Compound	Symmetry	System	Method	Remark	Result
amorphous In-Zn oxide (In:Zn = 1:1)	-	Zn atom (bonded to 4 O; 3.78 Å from the defect) at an O vacancy (charge 0; the missing O was bonded to 1 In and 3 Zn; nearest metals In at 1.9 Å, Zn at 2.0 Å, Zn at 2.3 Å, Zn at 2.4 Å and In at 2.9 Å)	LAK on r²SCAN geometries	such values missed their lab check; a learned potential made the glass; it may ionize in a larger cell	⁶⁷Zn C_Q -31.4 MHz
ZrHfO<sub>4</sub>	Pc	nearest-neighbor W<sub>Hf</sub>–F<sub>O</sub> pair, polar orthorhombic phase, Hf and Zr in alternate (001) planes, charge -1, spin 1, on the O site with 2 Hf and 1 Zr at a mean 2.11 Å, about C1 symmetry, nucleus: W with 5 O at 2.05 to 2.25 Å, 1 F at 2.32 Å and 1 Zr at 2.81 Å, part of the defect and with the most spin	DD-PBE0 on HSE06 geometries	-	Voronoi spin population of the atom 1.550 electrons
a-InGaZnO (In:Ga:Zn = 1:3:2)	-	O atom (bonded to 2 Ga and 1 Zn at 1.84 to 1.99 Å), non-defective cell, melt-quench realization 8	r²SCAN with semicore states	such values missed their lab check; a learned potential made the glass	¹⁷O NMR quadrupolar coupling parameter C_Q 4.08 MHz
(1-100) GaN capped with SiO<sub>2</sub>	-	Si atom (bonded to 4 O at 1.57 to 1.82 Å; 2.7 Å from the defect's centre; 5.3 Å into the amorphous SiO2 from the interface) at an O vacancy (charge +2; 4.3 Å into the amorphous SiO2 from the interface) in a stack	PBEsol ΔSCF on HSE06 geometries	atoms' shifts narrowly missed their lab check; one small model of the interface; the frozen core made Si's shifts 12% too large in test molecules	final-state contribution to the Si 2p core-level shift relative to the mean line inside defect-free amorphous SiO<sub>2</sub> -0.10 eV
AlN	P63mc	recoiling Al atom, wurtzite structure, bonded to 4 N, 192-atom cell at 0 K, kicked along [-0.73 1 -0.27 -0.28], 43° from pointing at a bonded neighbour, on a line that passes 1.0 Å from the N atom 3.5 Å ahead, one trajectory after a recoil of 88.7 eV	r²SCAN molecular dynamics	-	potential energy relative to the perfect crystal at 405.9 fs 23.66 eV
dissociation of adsorbed Si<sub>2</sub>H<sub>6</sub> into 2 adsorbed SiH<sub>3</sub> on Mo(321) at a Br precoverage of 6.3 nm⁻²	-	supercell area of 1.11 nm²	harmonic transition-state theory on optB88-vdW//rev-vdW-DF2	the same calculation in rev-vdW-DF2 missed its lab check on clean surfaces' barriers; an adsorbed state may be short-lived; it may split as it lands; the barrier may be far too high, as the path may not begin at the reactant's lowest pose; the layer rearranges into a higher form than its reference, and a lower one may exist; only an estimate, as no saddle converged	log10 of the forward rate coefficient in s⁻¹ at 200 °C 5.4; log10 of the forward rate coefficient in s⁻¹ at 300 °C 6.8; log10 of the forward rate coefficient in s⁻¹ at 400 °C 7.8
SiO<sub>2</sub> α-quartz (0001) with 9.7 geminal Si–OH per nm², following replacement of 6.3 OH per nm² with Cl	-	one impact of a neutral 50 eV Ar atom, θ<sub>i</sub> = 0°, aimed at a spot 0.1 Å from the highest-lying Si atom, trajectory line 1.97 Å from Cl lying 2.7 Å above the top and 1.32 Å from H lying 1.7 Å above the top, T = 0 K, depth counted down from the host's highest atom, negative above it	r²SCAN molecular dynamics	one trajectory, not a mean	projectile nearest-neighbour distance after 0.8 fs 3.69 angstrom; projectile nearest-neighbour distance after 5 fs 3.16 angstrom; projectile nearest-neighbour distance after 9.2 fs 2.68 angstrom; projectile nearest-neighbour distance after 13.4 fs 2.31 angstrom; projectile nearest-neighbour distance after 17.7 fs 2.06 angstrom; projectile nearest-neighbour distance after 22.1 fs 1.87 angstrom
wurtzite ZnO	P6<sub>3</sub>mc	nearest-neighbor Sn<sub>Zn</sub>–Mg<sub>Zn</sub> pair, charge +1, spin 1/2, about Cs symmetry, nucleus: O with 1 Mg at 2.02 Å, 1 Sn at 2.02 Å and 2 Zn at 2.05 Å, 2.02 Å from the atom with the most spin	PBEsol on HSE06 geometries	probably depends on the cell's size	¹⁷O Fermi contact term -82.5 MHz; anisotropic ¹⁷O hyperfine coupling constant b (A∥ = a + 2b) -6.53 MHz; nuclear quadrupole coupling constant of ¹⁷O -3.44 MHz; Voronoi spin population of the atom 0.055 electrons
reaction Zr(N(CH3)2)3(Cp)* → Zr(N(CH3)2)2(Cp)* + N(CH3)2* on Al-terminated D023-ZrAl3(110)	-	-	harmonic transition-state theory on r²SCAN+rVV10//rev-vdW-DF2	the same calculation in rev-vdW-DF2 missed its lab check on barriers	log10 of the forward rate coefficient in s⁻¹ at 200 °C 9.3; log10 of the forward rate coefficient in s⁻¹ at 300 °C 9.8; log10 of the forward rate coefficient in s⁻¹ at 400 °C 10.0; log10 of the reverse rate coefficient in s⁻¹ per surface site at 300 °C, for unit coverages of the reacting species -8.2; log10 of the reactive sticking probability at 300 °C 0.0
MoO<sub>2</sub>(C<sub>2</sub>HO<sub>4</sub>)<sub>2</sub>(C<sub>2</sub>O<sub>4</sub>)²⁻ ion in water solution	-	distorted octahedral, singlet, ligand bound by 4 carboxyl O, protonated at carboxyl O ×2; ligand, in any protonation state: oxalate	B3LYP-D4/C-PCM with no outer waters	-	largest harmonic wavenumber 3584 cm⁻¹
amorphous Ga2O3	-	O atom (bonded to 3 Ga; 2.08 Å from the defect) at an O vacancy (charge +2; the missing O was bonded to 3 Ga; nearest metals Ga at 2.4 Å, Ga at 2.7 Å, Ga at 2.8 Å, Ga at 3.0 Å and Ga at 3.0 Å)	HSE06 on r²SCAN geometries	such values missed their lab check; a learned potential made the glass	¹⁷O NMR quadrupolar coupling parameter C_Q 6.40 MHz
Al<sub>3</sub>Ni<sub>2</sub>	P-3m1	Li diffusion by exchange with a vacancy, at a Ni lattice site with a paired Ni vacancy, rich limits bounded by the pure elements or by spontaneously forming vacancies, no competing compounds included	r2SCAN meta-GGA	this method missed its lab check; the whole cell distorts, so it may depend on the cell's size; diffusion in real samples may be far faster	activation energy of diffusion with equilibrium vacancies, Ni-rich 4.71 eV; activation energy of diffusion with equilibrium vacancies, Al-rich 3.11 eV
a-InGaZnO (In:Ga:Zn = 2:1:2)	-	Zn atom (bonded to 4 O; 2.88 Å from the defect) at an O vacancy (charge +2; the missing O was bonded to 2 In and 1 Zn; nearest metals In at 2.2 Å, In at 2.3 Å, Zn at 2.5 Å, Zn at 2.9 Å and Ga at 3.5 Å)	r2SCAN meta-GGA	such values missed their lab check; a learned potential made the glass; the sign means little, as η is near 1	⁶⁷Zn C_Q 13.1 MHz; asymmetry parameter of the nuclear quadrupole interaction 0.93
dissociation of adsorbed Si<sub>2</sub>Cl<sub>6</sub> into 2 adsorbed SiCl<sub>3</sub> on the Si-terminated CoSi<sub>2</sub>(111) surface precovered with 8.1 Cl per nm²	-	supercell area of 1.12 nm²	RPBE//rev-vdW-DF2	the barrier may be too high, as the path starts above the reactants' lowest state; the layer rearranges into a higher form than its reference, and a lower one may exist; only an estimate, as no saddle converged; the clean surface's value is doubtful; further bonds break past the saddle	ΔE<sub>TS</sub> relative to the clean surface (gas-phase reference for both) 6.22 eV
amorphous form of In<sub>2</sub>O<sub>3</sub>	-	In atom (neighbours O at 2.05, 2.06, 2.07 and 2.11 Å; nearest metal In at 3.32 Å; 2.23 Å from the defect) at an O vacancy (charge +2; the missing O was bonded to 3 In; nearest metals In at 2.1 Å, In at 2.2 Å, In at 2.5 Å, In at 3.4 Å and In at 3.8 Å)	r2SCAN meta-GGA	not checked against measurements; a learned potential made the glass; without the cell's charged background, about 0.2 eV higher per unit of positive charge; with the core hole its sign may differ	initial-state contribution to the In 1s binding energy shift from the average over In atoms in the defect-free film 0.68 eV; initial-state In 1s core-level shift (CLS) from the same atom's binding energy in the pristine structure 0.84 eV
TaC	Fm-3m	freestanding 0.6-nm-diameter nanowire oriented along the [110] direction, 8 atoms/cell, cell formula Ta<sub>4</sub>C<sub>4</sub>	r2SCAN meta-GGA	this method missed its lab check on elements' work functions; magnetic here, unlike the bulk, perhaps spuriously	WF 3.96 eV